Simulation summary

When orthorhombic antipolar Hf0.5Zr0.5O2 (space group No. 61, Pbca) containing yttrium on 3.12% and phosphorus on 3.12% of its cation sites (relaxed lattice parameters and positions (zero stress), one Hf15Zr15YPO64 SQS, no configurational averaging) is calculated with DFT (PBEsol) (remark: not checked against measurements), the ΔE relative to the polar Pca2_1 phase is 1.3 meV per formula unit.
We ran r2SCAN+rVV10//rev-vdW-DF2 on H2O2 adsorbed on Rh(111) precovered with 1.9 (MeCp) per nm² (1.57 nm² cell) (remark: the same calculation in rev-vdW-DF2 missed its lab check on clean surfaces; the slab's lower magnetic state isn't used) and found that its adsorption energy E_ads (negative = bound) is -0.85 eV.
We ran RPBE-D3//r2SCAN+rVV10 on acetic acid adsorbed on bare zinc-blende ZnS(110) (adsorbed as the whole molecule, 0.82 per square nanometre) (remark: the same calculation in r2SCAN+rVV10 missed its lab check) and found that its adsorption energy (negative if bound) is -0.75 eV.
When an O atom (bonded to 3 In and 1 Zn; 2.62 Å from the defect) at interstitial H (charge -1; as a hydroxyl; nearest metals Zn at 2.3 Å, Zn at 2.4 Å, Zn at 2.7 Å, In at 2.7 Å and In at 3.0 Å) in amorphous In-Zn mixed oxide with a molar In-to-Zn ratio of 2:1 is calculated with r2SCAN meta-GGA (remark: not checked against measurements; a learned potential made the glass; it may ionize in a larger cell; metals trap two of the electrons, and in HSE06 such forms are almost never as stable as charge +1; without the cell's charged background, about 0.2 eV higher per unit of positive charge; with the core hole its sign may differ), the initial-state oxygen 1s core-electron binding energy minus its mean value in the film without defects is 0.24 eV and the initial-state chemical shift of the O 1s XPS binding energy from the same atom's defect-free value is 0.03 eV.
We ran HSE06 hybrid DFT on a Zn–H defect pair (Zn(Al)–H(i)) in AlN (spin state with total moment 0 μB for defect charge 0 and 1 μB for defect charge -1, metastable form of the defect at charge 0) (remark: one charge is never the lowest (negative U); such values missed their lab check) and found that its E(q = 0, Req of q = -1) − E(q = 0, Req of q = 0) is 4.19 eV.
When a near-interface H_i at the GaN(0001)/Al2SiO5 interface (2.5 Å into the amorphous Al2SiO5 from interface 1, the Ga face, (0001), of GaN against Al2SiO5, bonded to 1 O at charge +1, bonded to 1 Al + 1 Si at charge -1) is calculated with TASK (remark: one site in one model; includes a wider rearrangement of the stack; the same calculation in HSE06 missed its lab check), the +1/-1 CTL relative to the GaN VBM is 2.74 eV.
When a normal Ge–Ge bond in the vicinity of the Ge(001)-GeO2 interface (model no. 2) (0.3 Å into the Ge from interface 1, at a site bonded to 3 Ge + 1 O) is calculated with HSE06 hybrid DFT (remark: one site in one model; one charge is only metastable; this method missed its lab check), the defect level (+2/0) above EV of germanium is -0.91 eV, the (+2/0) charge transition level below the CBM of Ge is 1.57 eV, the (+2/0) charge transition level above the VBM of amorphous GeO2 is 2.32 eV and the Ec − E(+2/0), amorphous GeO2 is 2.86 eV.
When a Zn atom (bonded to 5 O; 3.91 Å from the defect) at two interstitial H from a split H2 (charge 0; as one H on metal and a hydroxyl; the metals nearest to either H are Zn at 1.7 Å, Zn at 2.0 Å, In at 2.5 Å, In at 2.6 Å and In at 2.6 Å) in amorphous In-Ga-Zn oxide (In:Ga:Zn = 5:1:3) is calculated with HSE06 on r2SCAN geometries (remark: such values missed their lab check; a learned potential made the glass), the ⁶⁷Zn NQCC (C_Q) is 12.4 MHz.
When a single Al adatom on Cu(100) under 1.5% of biaxial tension is calculated with transition-state theory on r2SCAN+rVV10 (remark: not checked against measurements), the Γ_hop per path in the easiest direction at 25 °C is 1500 s⁻¹, the Γ_hop per path in the easiest direction at 100 °C is 130000 s⁻¹, the Γ_hop per path in the easiest direction at 250 °C is 2.1e+07 s⁻¹ and the Γ_hop per path in the easiest direction at 400 °C is 3.5e+08 s⁻¹.
We ran DFT (PBEsol) on the band of the twist of SiH2 bonded to two Ge (one mode per cell) at the reacting site before the step SiH2* → Si* + H2(g) (bridging the two atoms of one dimer (Ge and Ge)) on Si(001)-2×1 surface with an Ge top layer, H-covered apart from the reacting site (2.4 nm² surface cell) (remark: not checked against measurements) and found that its IR intensity per cell from the dynamic dipole normal to the surface is 0.0 km/mol.
When atomic nitrogen incorporated interstitially just below the Si-terminated (10-12) facet of TaSi2 (least strongly bound atom of the N adlayer (9.8 nm⁻², 10 per cell), lowest-energy site at a depth of 2.15 to 4.3 Å, other adatoms remaining on the surface) is calculated with rev-vdW-DF2 (remark: this method missed its lab check on pure metals; the layer reconstructs the surface, and other reconstructions may be lower), the energy with respect to surface-adsorbed N is 1.74 eV.
When the Si(SiH3)3–Cl + HF reaction in water (Si–Cl cleavage, cluster model of Si following a halogen etch) (1 additional explicit water molecule(s), etchant 1 mol/L, associative pathway) is calculated with DLPNO-CCSD(T)/CBS//B3LYP-D4 plus ωB97M-V/SMD solvation (remark: this method missed its lab check; in ωB97M-V/SMD it lies below a neighboring minimum, so is no barrier from that side), the Gibbs free energy of the first transition state (Si-F bond formation and H transfer) relative to the separated reactants at 25 °C is 57.4 kJ mol⁻¹.